transition-state theory on HSE06-D3(BJ)//r²SCAN+rVV10 run on stepped Si(001)-2x1:H surface, SB steps, rebonded edge structure, reaction Si2H6(g) + H* → SiH3* + SiH4(g) (exchange with a surface group; the molecule's Si atom gives one of its own H atoms to the leaving group, and takes the surface's) at a surface Si atom that is rebonded to a step, A = 4.73 nm² per surface cell (remark: not checked against measurements) finished: log10 of the rate constant in s⁻¹ from the adsorbed state at 800 °C = 4.2, log10 of the rate constant in s⁻¹ from the adsorbed state at 1000 °C = 5.5
transition-state theory on rev-vdW-DF2//r²SCAN+rVV10 run on clean Si(001) 2×1, reaction H2O(g) → OH* + H* (dissociative adsorption; OH goes to the Si atom and H to the Ge atom) at neighbouring atoms of two dimers in one row (bare Si and bare Ge), A = 2.36 nm² per surface cell (remark: r2SCAN+rVV10 missed its lab check on barriers; the adsorbed state is at another site; the path was followed in a higher electronic state) finished: log10 of the rate constant in s⁻¹ from the adsorbed state at 400 °C = 9.5, log10 of the rate constant in s⁻¹ from the adsorbed state at 600 °C = 10.1, log10 of the rate constant in s⁻¹ from the adsorbed state at 800 °C = 10.5, log10 of the rate constant in s⁻¹ from the adsorbed state at 1000 °C = 10.8
transition-state theory on HSE06-D3(BJ)//r²SCAN+rVV10 run on OH-terminated α-cristobalite SiO₂(101), 4.9 single SiOH/nm², reaction O-SiMe3* + GaMe3 → O-GaMe2* + SiMe4 (inhibitor's displacement; following O-H* + SiMe3(NMe2) → O-SiMe3* + HNMe2; the grafted Si is bonded to one O of the surface), A = 1.63 nm² per surface cell (remark: not checked against measurements) finished: log10 of the rate constant in s⁻¹ from the adsorbed state at 100 °C = -24.6, log10 of the rate constant in s⁻¹ from the adsorbed state at 200 °C = -16.9, log10 of the rate constant in s⁻¹ from the adsorbed state at 300 °C = -11.9, log10 of the rate constant in s⁻¹ from the adsorbed state at 400 °C = -8.3
transition-state theory on r²SCAN+rVV10 run on H-covered Ge(001)-2×1, with one Sb atom as the first atom's partner in its dimer, reaction H* + H* → H2(g) (recombinative desorption) at neighbouring atoms of two dimers in one row (Ge-H and Ge-H), no H on Sb, 2.56 nm² cell (remark: this method missed its lab check on barriers) finished: log10 of the rate coefficient for crossing the barrier, in s⁻¹, at 300 °C = -1.0, log10 of the rate coefficient for crossing the barrier, in s⁻¹, at 400 °C = 1.1, log10 of the rate coefficient for crossing the barrier, in s⁻¹, at 500 °C = 2.7